Calculations on Ti₄PtAl₇ [Pmmm] with PET-OMat-S (machine-learned potential) yield a formation energy of -0.53 eV/atom. Calculations on MoSeTe [P6̄m2] with r2SCAN+D3(BJ) yield a formation energy of -0.50 eV/atom.